Calculated properties

- ruthenium (space group P6₃/mmc), defect pair of titanium and off-center fluorine, each replacing one ruthenium atom,, 96-site supercell, 1.95 Å apart, on lattice sites 2.71 Å apart, sharing 4 host neighbours, F beside 4 Ru: r²SCAN shortest fluorine-ruthenium distance 2.39 Å, distance of the fluorine atom from its nominal lattice position 0.82 Å